When aluminum on the scandium sublattice at the (113)[1-10] symmetric tilt CSL boundary (Σ = 11) in the L1_2 phase of Al3Sc (one antisite atom per 1.11 nm²) is calculated with RPBE (remark: not checked against measurements), the Rice-Wang change in the work of separation per antisite atom (negative if embrittling) (antisite atom at its most stable site on either fracture surface) is -0.17 eV.
When gaseous SiO(OH)2 (name: dihydroxooxosilicon) is calculated with binary-encounter-Bethe (BEB) theory on Hartree-Fock orbitals with an ωB97M-V threshold (remark: not checked against measurements), the peak total electron-impact ionization cross section is 7.38 Å² and the electron energy at the peak of the ionization cross section is 92 eV.
When a C atom (bonded to H, O and 2 C) of intact adsorbed AlMe2(OiPr) on hydroxylated monoclinic HfO2(-111) surface (2.3 terminal OH/nm², 2.3 bridging OH/nm²) (coverage 0.76 per nm²) is calculated with HSE06 ΔSCF on r²SCAN+rVV10 geometries (remark: its lab check passed, but had no case like this), the core-level C 1s binding energy (from the vacuum level of the adsorbate-free surface, calibrated to one measured line) is 291.11 eV.
When an H atom (neighbours Zn at 1.73 Å (which has 3 O), In at 1.87 Å (3 O); nearest O at 2.65 and 2.69 Å) at an O vacancy holding one H (charge +1; as H on metal; the missing O was bonded to 2 In and 1 Ga; nearest metals Ga at 1.9 Å, In at 2.4 Å, In at 2.9 Å, Zn at 3.3 Å and Zn at 4.0 Å) in a-InGaZnO4 at a low density of 4.75 g/cm³ is calculated with HSE06 on r²SCAN geometries (remark: such values missed their lab check, which had only other elements; a learned potential made the glass), the quadrupole coupling C_Q of ²H is 0.052 MHz and the field-gradient asymmetry η is 0.55.